Computed values

PrPa2O6 (P-3m1), (01-12) surface / r2SCAN / work function: 2.81 eV
BaHfN2 (P4/nmm), (001) surface, atoms: as cut / r²SCAN+rVV10 / ionization energy (IE) calculated with a semilocal XC functional: 2.52 eV / semilocal EA: 0.91 eV
NdTa2O6F (Imma) / r²SCAN+rVV10 / density ρ: 7.27 g cm⁻³ / signed distance to the hull of all other phases (positive above): 80 meV/atom
NaAgBeSiS4 (I-4) / r2SCAN / density ρ: 3.14 g cm⁻³ / cohesive energy per atom: 3.94 eV per atom
K15Ga7Al8O28(NH2)F3 (P1), (001) surface / r2SCAN (remark: perhaps lowered by a distortion) / surface energy σ: 0.65 J m⁻²
Ag3SiH2I3 (P21/m) / HSE06 / calculated minimum direct band gap: 2.13 eV
ThPaSe4 (P2/m) / r²SCAN+D4 / calculated band gap: 0.78 eV
CdIn2GeN4 (I-4) / r²SCAN+rVV10 / net spin moment: 0.00 Bohr magnetons per atom
BiSbO4 (bismuth antimonate) (P2/c) / r2SCAN / compression modulus: 131 GPa
Zr4Au2C3 (P-3m1) / r2SCAN / compression modulus: 171 GPa
NiIr2O6 (P321) / r2SCAN / density ρ: 10.00 g cm⁻³ / signed distance to the hull of all other phases (positive above): 61 meV/atom / cohesive energy per atom: 4.92 eV per atom / density of states at the Fermi level: 0.43 per eV per atom
Mg4TeSe2S (Pmm2) / DD-r²SCANH with spin-orbit coupling / bandgap difference (lowest direct − fundamental, DD-r2SCANH): 0.00 eV